Calculated properties

the gas-phase ion-pair formation e⁻ + InMe3(PMe3) → InMe3⁻ + PMe3⁺ + e⁻
functional: ωB97M-V//ωB97X-D3(BJ)
remark: not checked against measurements
0 K thermochemical limit for the reaction: 8.28 eV